Calculated properties

Crystal, Symmetry, Method, Remark, Lead of parallel spins over the best other order [meV per magnetic atom]
CuMgMnGaO4, "I-4, #82", r2SCAN+U, the magnetic order is undecided, 0.0
Mn2MoO6, "P42/mnm, #136", r2SCAN+U, -, -6
In2CrO3, "P21/c, #14", r2SCAN+U, -, -23
Li3Mg2Ni2RuO8, "Fmm2, #42", r2SCAN+U, -, -39
WFePt2, "I4/mmm, #139", r2SCAN, -, 6
Ti5FeSb3, "P63/mcm, #193", r2SCAN, -, 21
MnNbO4, "I41md, #109", r2SCAN+U, -, -15
Sc3Co3Ge2As, "P-62m, #189", r2SCAN, the magnetic order is undecided, -3
Y2Mn2Cm2O5Te2F2, "C2, #5", r2SCAN, -, -121
Mn3Ga2Si4, "Cmcm, #63", r2SCAN, -, -70
antiperovskite MgCo3C, -, r2SCAN, -, -34
Mn2Fe4O9, "C2/c, #15", r2SCAN+U, -, -187.5
MnFeSe2I, "C2/m, #12", r2SCAN+rVV10, -, -241
Nb6Mn6BeGe5, P-62m, r2SCAN+rVV10, the magnetic order is undecided, -3
NaMgAlIrO6, "C2, #5", r2SCAN+rVV10, -, -73
ZnHfRuO6, P-421m, r2SCAN, the magnetic order is undecided, 3
MgMn2B4, "Immm, #71", r2SCAN, -, -19
BeMn3O4, "I-42m, #121", r2SCAN+U, -, -189
CrSeI, "P3m1, #156", r2SCAN+rVV10, the magnetic order is undecided, 1
BaCuO2, Pnma, r2SCAN+U, -, -3